Calculated properties

Crystal & Case & Theory & Remark & Surface segregation energy of an interstitial solute from bulk Cu onto the Si$_{3}$N$_{4}$ fracture surface (< 0 when bound) [eV] \\
\hline
H at the Cu(111)/β-Si$_{3}$N$_{4}$(0001) coincidence interface & one solute atom per 0.50 nm², with Si$_{3}$N$_{4}$ strained -0.3% and -0.3% to fit a 9:1 surface-cell match at 0° rotation & r²SCAN & not checked against measurements; an idealized interface, with no sites tried inside the Si3N4; may not be fully relaxed; the conductor would break within itself first; the fracture surfaces are metastable; holds only for this coverage, as the guest rebuilds the face; includes a transfer of charge that parted faces wouldn't have & -1.66 \\